Task: estimate the DFT-LDA result for dinickel boride (#140).
Answer: mean density of states in a window of roughly ±0.2 eV centred on E_F 0.633 states/eV per atom

Q: What does optB88-vdW give for a sheet of TiPtSe2Te2 (Pm) (1 layer) (remark: doubtful)?
A: The work function Φ is 4.35 eV.

Q: What does SevenNet-0 (machine-learned potential) give for In8SeS5 (#10) (remark: doubtful: it relaxed to a cell whose proportions differ from the given one's by over 8%)?
A: The B_0 is 24 GPa.

Q: What does PBE+D3(BJ) give for antimony on the molybdenum site in WMoO2S2 (#187) ((0001) biaxial strain ε_∥ = -1% (ordered-cell indexing), 1 of 4 sublattice sites)?
A: The energy of substitution is 4.91 eV.